Simulation summary

Formula	Symmetry	System	Theory	Remark	Result
InSiTe3	P-31m	-	r2SCAN+D3(BJ)	without LO-TO splitting	highest zone-center phonon 490 cm⁻¹
Al4As4CaSe	R3m	-	optB88-vdW	doubtful: it includes the strain energy of another functional's geometry	formation energy -0.76 eV per atom
As2Ru3	P-3m1	constrained to the Ru3P2 lattice	r2SCAN meta-GGA	without LO-TO splitting	highest zone-center phonon 363 cm⁻¹
TiMn2O6	P-31m	-	SevenNet-0 (machine-learned potential)	not the ground state	shear modulus (Hill average) 87.40 GPa; Young's modulus (Hill average) 233.2 GPa; elastic constant C11 369.1 GPa; elastic constant C12 185.7 GPa; elastic constant C13 184.4 GPa; elastic constant C33 281.4 GPa
LaZnCu4	F-43m	on the lattice of LaAuCu4	DFT-LDA	-	density of states within about 0.2 eV of the Fermi level 0.487 states/eV per atom
GeMgS4Zn	I-4	-	r2SCAN meta-GGA	without LO-TO splitting	highest zone-center phonon 388 cm⁻¹
AgAlZr2	P4/mmm	-	DFT-LDA	-	elastic Debye temperature 343.2 K
Pb3SnS4	R-3m	+1.2% biaxial strain in the (0001) plane	SevenNet-0 (machine-learned potential)	-	lowest optical phonon at the zone centre (negative if imaginary) -67.55 cm⁻¹